{"compound": "La2ScPd4Si3", "space_group": "C222", "method": "DFT-HSE06", "density of states within about 0.4 eV of the Fermi level [states/eV per atom]": 0.481}
{"compound": "Hf2Zr3Sb3", "space_group": "P6_3/mcm", "system": "point defect Ti_Hf, site fraction 1/8", "method": "DFT-r2SCAN", "density of states within about 0.4 eV of the Fermi level [states/eV per atom]": 0.794}